Calculated properties

Formula	Symmetry	Case	Functional	Remark	Result
Rh	Fm-3m	solute Mn on the (111) surface, unreconstructed, with the B step (close-packed, with a triangular microfacet), on the vicinal (332) surface with terraces 12.3 Å wide, one Mn per 8.0 Å of step	LDA on rescaled PBEsol geometries	the same calculation in r2SCAN+rVV10 missed its lab check; a single point with large forces left, so relaxing it would change the energy	E_terrace − E_step (total energies at the most stable site of each kind, positive if the step is preferred) 0.18 eV; change in step energy per unit length on moving Mn from the terrace to the step -22 meV/Å; log10 of the step-to-terrace site occupancy ratio (most stable site of each, dilute Boltzmann estimate at 25 °C) 3.0; log10 of the step-to-terrace site occupancy ratio (most stable site of each, dilute Boltzmann estimate at 200 °C) 1.9; log10 of the step-to-terrace site occupancy ratio (most stable site of each, dilute Boltzmann estimate at 400 °C) 1.3
Mo	Im3̄m	foreign Sb atom on the (110) crystal face, (5 4 1̄) vicinal without reconstruction, 11.5 Å wide terraces separated by steps running along [11̄1], Sb–Sb spacing 8.1 Å parallel to the steps	PBEsol	the same calculation in r2SCAN+rVV10 missed its lab check	E_terrace − E_step (total energies at the most stable site of each kind, positive if the step is preferred) 0.49 eV; change in step energy per unit length on moving Sb from the terrace to the step -60 meV/Å; log10 of the step-to-terrace site occupancy ratio (most stable site of each, dilute Boltzmann estimate at 25 °C) 8.2; log10 of the step-to-terrace site occupancy ratio (most stable site of each, dilute Boltzmann estimate at 200 °C) 5.2; log10 of the step-to-terrace site occupancy ratio (most stable site of each, dilute Boltzmann estimate at 400 °C) 3.6
Ir	Fm3̄m	H adatom on the (111) surface, (332) vicinal, no reconstruction, step B (close-packed, triangular microfacet), 12.5 Å terraces, 1 H/8.1 Å of step	PBEsol	the same calculation in r2SCAN+rVV10 missed its lab check	E_terrace − E_step (total energies at the most stable site of each kind, positive if the step is preferred) 0.14 eV; change in step energy per unit length on moving H from the terrace to the step -17 meV/Å; log10 of the step-to-terrace site occupancy ratio (most stable site of each, dilute Boltzmann estimate at 25 °C) 2.4; log10 of the step-to-terrace site occupancy ratio (most stable site of each, dilute Boltzmann estimate at 200 °C) 1.5; log10 of the step-to-terrace site occupancy ratio (most stable site of each, dilute Boltzmann estimate at 400 °C) 1.0